We ran EAM (force field) on CoNiCu4 (space group P2/m) and found that its maximum phonon frequency at Γ (simulation cell) is 293.3 cm^-1 and its excess enthalpy over a mechanical mixture of P-3m1 NiCu2 and P-3m1 CoCu2 is 0.214 meV per atom. We ran HSE06 on α-AgGaO2 (space group R-3m, No. 166) and found that its maximum phonon frequency at Γ (simulation cell) is 675.1 cm^-1.